Calculated properties

When a neutral native titanium interstitial (Ti_i) in HfTi3O8 (Cm) (36-atom cell, from the pure elements) is calculated with HSE06 hybrid DFT, the defect formation energy is 0.27 eV. We ran DFT (PBEsol) on the (11-20) surface of Mo2CSi (P-6m2) (5.9 Å film) and found that its computed band gap is 0.00 eV. When a neutral nickel vacancy defect (VNi) (next to 8 Al, 1 Ir and 5 Ni) in IrPt2Ni3Al6 (P4mm) (48-atom cell, from the pure elements) is calculated with r2SCAN meta-GGA, the defect formation energy is 1.04 eV. We ran r2SCAN meta-GGA on neutral sulfur on the phosphorus site (SP) in Sc4Sb2PS (P2/m) (32-atom cell, from the pure elements) and found that its defect formation energy is -0.70 eV. We ran r2SCAN meta-GGA on MgPbSSe (P-6m2) and found that its computed band gap is 1.02 eV. We ran vdW-DF-cx on FeIr2 (P-3m1) and found that its density of states within about 0.2 eV of the Fermi level is 1.007 states/eV per atom, its mean Fermi velocity is 4.559 10⁵ m/s, its spin polarisation near the Fermi level is -6.28 % and its largest spin moment on one atom is 2.466 μB. We ran r2SCAN meta-GGA on TaNb6C3N4 (Cm) and found that its lattice constant a is 7.712 Å, its lattice constant b is 2.997 Å and its lattice constant c is 13.49 Å. When the (110) surface of Pb3SnS2Se2 (P4/mmm) (14.9 Å film) is calculated with DFT (PBEsol), the electron affinity is 3.84 eV.